Formula  Case  Functional  Remark  Infrared intensity I⊥ (per cell, field perpendicular to the surface plane) [km/mol]
low-cristobalite SiO2(101) (single-silanol coverage: 4.9 nm⁻²)  band of the bend of OH bonded to Si (the lower in wavenumber of 2 such; one mode per cell) at the reacting site after the step O-SiH2I* + H2O → O-SiH2(OH)* + HI (earlier: SiH2I2 binds at O-H and loses I as HI), cell area 1.6 nm²  GGA-PBEsol  not checked against measurements; the product may have lower forms  13
clean Si(001)-2×1  band of the Si-H stretch of SiH2 bonded to C and Si (2 modes per cell) at the reacting site after the step SiH3CH3(g) → SiH2CH3* + H* (at the two atoms of one dimer (bare Si and bare Si)), 2.4 nm² cell  r2SCAN+rVV10  not checked against measurements; the product may have lower forms  14
InGaZnO4 (amorphous, surface OH: 6.9 nm⁻²)  band of the O-H stretch of hydrogen-bonded OH bonded to Ga (one mode per cell) at the reacting site after the step O-SnMe3* + H2O → O-SnMe2(OH)* + CH4 (earlier: SnMe4 binds at O-H and loses Me as CH4), cell area 1.2 nm²  rev-vdW-DF2  not checked against measurements; one small patch, and a learned potential made the glass; the product may have lower forms  83
pristine Mo(110)  band of the symmetric stretch of H bonded to Mo and Si (mixed with the antisymmetric stretch of H bonded to Mo and Si; 2 modes per cell) at the reacting site before the step Cl* + SiH3* → SiH3Cl (earlier: SiH3Cl dissociates at its bond to Cl), cell area 1.1 nm²  GGA-PBEsol  not checked against measurements  14
β-phase Si3N4 (0001) surface with areal densities of 6.0 NH2/nm² and 6.0 NH/nm²  band of the N-H stretch of weakly hydrogen-bonded NH bonded to two Si (2 modes per cell) at the reacting site before the step N-H* + SiCl4 → N-SiCl3* + HCl, cell area 1.5 nm²  GGA-PBEsol  not checked against measurements  37
bare Ru(0001)  band of the up-and-down vibration of H bonded to three Ru (one mode per cell) at the reacting site after the step Et* → CH2=CH2* + H* (earlier: Et is adsorbed alone), 1.0 nm² cell  GGA-PBEsol  not checked against measurements; the product may have lower forms  0.0
pristine Ir(111)  band of the bend of IrH bonded to 9 Ir and Si (the lower in wavenumber of 2 such; one mode per cell) at the reacting site after the step SiH3* → SiH2* + H* (earlier: SiH4 dissociates at its bond to H), cell area 1.0 nm²  GGA-PBEsol  not checked against measurements; one H had left the Si atom beforehand, which the equation doesn't show; the product may have lower forms  0.0
Ge(100)-(2×1), with one SH and one H on each dimer, and every SH on the same side of the row  band of the antisymmetric C-H stretch of CH3 bonded to N (the lower in wavenumber of 2 such; 9 modes per cell) at the reacting site after the step S-H* + Hf(NMe2)4 → S-Hf(NMe2)3* + HNMe2, 1.3 nm² cell  rev-vdW-DF2  not checked against measurements; the product may have lower forms  130